TiSn3S3Se5 (P3m1) by PBE+D3(BJ) (remark: doubtful: the gap is so narrow that the bands may be inverted) -> hole mass (harmonic mean over directions) 0.885 m_e
InAlS$_{3}$ (Cm), -1% uniaxial strain along [010] by revPBE+D3(BJ) -> hole mass (harmonic mean over directions) 0.686 m_e, energy relative to the unstrained cell 0.691 meV/atom, uniaxial stress, positive in tension -1.124 GPa
KYZr$_{2}$O$_{6}$ (P4/mmm) by WC (remark: doubtful) -> hole mass (harmonic mean over directions) 1.284 m_e
ZrSiO$_{4}$ (Ima2), at 3 GPa by GGA-PBE (remark: doubtful) -> hole mass (harmonic mean over directions) 2.632 m_e
InGa$_{2}$P$_{3}$ (Cm) by GGA-PBEsol -> hole mass (harmonic mean over directions) 0.234 m_e
Ag$_{2}$O$_{3}$ (Fdd2), -1.5% uniaxial strain along [001] by GGA-PBE (remark: doubtful) -> hole mass (harmonic mean over directions) 3.107 m_e
TlCl (Cmcm), -0.5% biaxial strain in the (100) plane by GGA-PBE -> hole mass (harmonic mean over directions) 0.452 m_e; vs experiment: unstrained TlCl (phase not stated): hole mass 0.58 m_e (longitudinal, polaron mass, 100 ellipsoid, at 5 K or lower, cyclotron resonance)
WMoS4 (P-6m2), +1.8% shear strain between [1-100] and [0001] by GFN1-xTB (tight binding) (remark: doubtful: it relaxed to a cell whose proportions differ from the given one's by over 8%) -> hole mass (harmonic mean over directions) 0.725 m_e, energy relative to the unstrained cell 0.165 meV/atom, shear stress 0.163 GPa
ordered Sc$_{0.8}$In$_{0.2}$N (Immm), +2.4% uniaxial strain along [001] by GLLB-SC -> hole mass (harmonic mean over directions) 0.534 m_e
ordered Ge$_{0.125}$Si$_{0.875}$C (P3m1), -1% uniaxial strain along [0001] by r²SCAN -> hole mass (harmonic mean over directions) 0.632 m_e, energy relative to the unstrained cell 1.837 meV/atom, uniaxial stress, positive in tension -5.620 GPa
WMoS$_{2}$Se$_{2}$ (P-6m2), -0.75% uniaxial strain along [1-100] by LDA -> hole mass (harmonic mean over directions) 0.722 m_e
ScGa$_{3}$O$_{6}$ (P-3m1), on the lattice of ScIn3O6 by r2SCAN+rVV10 (remark: doubtful) -> hole mass (harmonic mean over directions) 1.849 m_e
KMgAs (P4/nmm), on the lattice of KMgSb by PBEsol+D3(BJ) (remark: doubtful) -> hole mass (harmonic mean over directions) 0.669 m_e
Sr2ZrTiO6 (P4mm), at 6 GPa by PW91+U (remark: doubtful) -> hole mass (harmonic mean over directions) 1.253 m_e
C$_{5}$Si (P3m1), -0.75% biaxial strain in the (0001) plane by r²SCAN -> hole mass (harmonic mean over directions) 0.504 m_e, energy relative to the unstrained cell 2.229 meV/atom, mean in-plane stress, positive in tension -6.271 GPa
ZrSi2N4 (P21/m), on the lattice of GeSi2N4 by GGA-PBEsol -> hole mass (harmonic mean over directions) 1.555 m_e
Sr$_{2}$PbTi$_{3}$O$_{9}$ (P4/mmm) by GGA-PBE (remark: doubtful) -> hole mass (harmonic mean over directions) 1.492 m_e
SnO, atomically thin sheet, +3% uniaxial strain along a shortest lattice vector, other dimensions held by LDA (VWN) (remark: doubtful) -> hole mass (harmonic mean over directions) 4.944 m_e
Sc$_{2}$In$_{2}$AlN$_{5}$ (C2/m) by GGA-PBEsol -> hole mass (harmonic mean over directions) 0.713 m_e
ordered Ge$_{1.5}$Si$_{1.5}$N$_{4}$ (C2), +3% biaxial strain in the (001) plane by GGA-PBE (remark: doubtful) -> hole mass (harmonic mean over directions) 1.385 m_e
KScTi$_{2}$O$_{6}$ (P4/mmm) by GGA-PBE -> hole mass (harmonic mean over directions) 1.442 m_e, elastic constant C11 273.2 GPa, elastic constant C12 125.1 GPa, elastic constant C13 103.1 GPa, elastic constant C33 375.3 GPa
ordered MoS$_{0.5}$Se$_{1.5}$ (P3m1), +2.4% uniaxial strain along [0001] by PBE+D3(BJ) -> hole mass (harmonic mean over directions) 1.400 m_e, energy relative to the unstrained cell 1.620 meV/atom, uniaxial stress, positive in tension 1.285 GPa
YIn2N3 (Immm) by WC -> hole mass (harmonic mean over directions) 0.448 m_e
KInTe$_{2}$ (I4/mcm), +4.5% biaxial strain in the (110) plane, other dimensions held by GLLB-SC -> hole mass (harmonic mean over directions) 0.788 m_e